At the rSCAN level, RbMgTlF₄ (No. 107) shows a theoretical E_gap of 4.56 eV.
According to r²SCAN, ScZr₃C (No. 221) (lattice fixed to that of ScZr₃O) has a theoretical E_gap of 0.00 eV.
At the GGA-PBEsol level, GaNbO₄ (No. 12) (-0.75% equibiaxial strain in (001)) shows a theoretical E_gap of 3.61 eV.
At the r²SCAN level, ZnY₃C (No. 221) shows a theoretical E_gap of 0.00 eV.